Computed values

Measurements on ZrTiO4 (Pbcn) find a formation enthalpy of -2024.1 kJ/mol, or -3.4964 eV/atom (298 K). When ZrTiO4 [P2/c] is calculated with r²SCAN (remark: doubtful: it includes the strain energy of another functional's geometry), the E_form is -3.52 eV atom⁻¹.

Experiment gives CuI (γ, zincblende, F-43m) at ambient pressure a band gap of 3.12 eV (0 K, direct). We ran GW (G₀W₀@PBE) on gamma-CuI [F-43m] (at 8 GPa) and found that its theoretical bandgap energy is 2.11 eV.

We ran TPSS on NaWO2 [R-3m] and found that its theoretical bandgap energy is 0.00 eV.

Experimentally, C (diamond, Fd-3m) at ambient pressure has an electron mass of 0.386 m_e (single crystal, conductivity, time-resolved cyclotron resonance). When lonsdaleite (C) [P63/mmc] (pressure: 8 GPa) is calculated with GGA-PBEsol, the me* is 0.37 m_0.